DFT results

a-SiO2 with 4.1 Si-CH3 groups/nm², etch step (*O)3Si(CH3) + HF(g) + NH3(g) → (*O)3SiF + CH4(g) + NH3(g) (HF replacing CH3, with NH3 as the proton's relay), initial d(Si-O) = 1.61, 1.64, 1.66 Å and d(Si-C) = 1.84 Å at the reacting Si, 1.84 Å bond broken, cell area 1.45 nm²; rev-vdW-DF2//r2SCAN+rVV10 (remark: not checked against measurements; one patch of a glass that a learned potential made; one site of one small amorphous model); ΔE_ads of the co-adsorbed reactant pair (negative if favorable) -1.13 eV
H-Si(110) surface with each top Si atom singly terminated, etch step (*Si)SiF3 + HF(g) + NH3(g) → *SiH + NH3(g) + SiF4(g) (HF breaking the last Si-Si back bond, with NH3 as the proton's relay; once the site has reacted with 2 HF), 1.25 nm² slab model; RPBE//r2SCAN+rVV10 (remark: not checked against measurements); ΔE_ads of the co-adsorbed reactant pair (negative if favorable) -0.50 eV